cubic CoFe2Sn [F-43m], oxygen interstitial defect
functional: r²SCAN
volume that one added O atom takes up: 12.7 Å³
change of the cell's net moment with one O atom added: 1.91 μB

In2AsTe3 [Immm]
functional: r2SCAN+rVV10
net moment: 0.00 μB/atom

liberite (BeLi2O4Si)
functional: r2SCAN+rVV10
density: 2.73 g/cm³
energy above competing phases: -38 meV/atom
cohesive energy: 5.77 eV/atom
experimental value: density 2.688 g/cm³ (liberite)

tetragonal Ag2HgSe4Sn [I-4], (101) slab
functional: r2SCAN+rVV10
surface energy: 0.37 J/m2

rhombohedral HfN5Zr4 [R-3m], (01-12) slab
functional: r²SCAN
remark: on (01−12), C next to Zr, H to N and Zr
barrier to splitting gaseous CH4 in r2SCAN: 0.812 eV
barrier to splitting adsorbed CH4 in r2SCAN: 1.01 eV
transition-state energy for splitting CH4 in r2SCAN: 0.81 eV

ZrNiAs [Pnma], (013) surface, no spin
functional: r²SCAN
surface energy: 1.66 J/m2

La2MgRh4Ge3 [P-4m2], (112) surface, slab: large
functional: RPBE
adsorption energy of S by RPBE: -1.803 eV

cubic CdS4Zn3 [P-43m], carbon interstitial defect
functional: the study of a defect (r2SCAN, against HSE06's band edges)
defect's formation energy in mid-gap, under the growth that favours it: 5.15 eV
interstitial's formation energy in mid-gap, from its element: 5.15 eV

orthorhombic AsGeSe [Pnna]
functional: an optimally tuned hybrid with spin-orbit coupling
calculated band gap: 2.46 eV

triclinic F36TcY11 [P1]
functional: r²SCAN
energy of formation: -4.25 eV/atom

monoclinic As3Sr2Zn2 [C2/m], (10-1) slab
functional: HSE06, as a correction to r2SCAN+rVV10
remark: about 0.5 eV more on a face of like energy
ionisation energy by HSE06 at the most stable face: 3.34 eV
electron affinity by HSE06: 2.65 eV

monoclinic BiSc6Se5 [C2/m]
functional: r2SCAN+rVV10
net moment: 0.00 μB/atom